DFT results

We ran PET-OMat-S (machine-learned potential) on Al2Fe3Sn in P4/mmm (remark: without LO-TO splitting) and found that its highest-frequency Γ mode without LO–TO splitting is 314 cm^-1.

We ran vdW-DF3-opt2 on ordered LaIn0.5Ga1.5Al2 in Amm2 (-0.8% uniaxial strain parallel to [001]) and found that its density of electronic states g(E) within roughly 0.2 eV on either side of the Fermi level is 0.516 states/eV per atom.

When As2BiH3Sr3Zn3 in R3 (under 2.5 GPa) is calculated with hybrid DFT (HSE06), the volume per atom is 19.1 A^3/atom.

When CaCdS3Sr in C2/c is calculated with MACE-MPA-0+D3(BJ) (machine-learned potential) (remark: without LO-TO splitting), the highest-frequency Γ mode without LO–TO splitting is 276 cm^-1.

We ran DFT (PBEsol) on SrTiPt2Al in I-4m2 and found that its density of electronic states g(E) within roughly 0.2 eV on either side of the Fermi level is 1.040 states/eV per atom, its VRH shear modulus G is 30.07 GPa, its Young's modulus (Voigt–Reuss–Hill average) is 82.67 GPa, its elastic stiffness constant C11 is 127.9 GPa, its elastic stiffness constant C12 is 97.25 GPa and its elastic stiffness constant C13 is 94.49 GPa.

We ran GAM on Bi2S4Sr in R-3m and found that its orientationally averaged effective hole mass (harmonic average) is 1.007 m₀.

We ran DFT (PBEsol) on AlGa4N6Y in P3m1 and found that its lowest Γ-point phonon frequency excluding acoustic modes (imaginary reported as negative) is 34.42 cm^-1, its average high-frequency dielectric constant is 6.253, its long-wavelength refractive index n∞ averaged over polarisation directions is 2.501 and its birefringence Δn (ne − no) is -0.076.

When BiCsI6Pb in P312 is calculated with DFT (r2SCAN), the volume per atom is 54.4 A^3/atom.